Simulation summary

According to PBEsol on HSE06 geometries, Ge_Y in cubic yttria (Ia-3) (charge 0, spin 1/2, on the Y site with 6 O at a mean 2.28 Å, about C3 symmetry, nucleus: Y with 6 O at 2.27 to 2.32 Å, 5.45 Å from the atom with the most spin, mean of 3 alike) (remark: this charge is never the stable one; the isotropic part lacks core polarization) has an isotropic ⁸⁹Y hyperfine coupling a of -1.56 MHz and an axial ⁸⁹Y hyperfine coupling b (A∥ = a + 2b) of -0.05 MHz.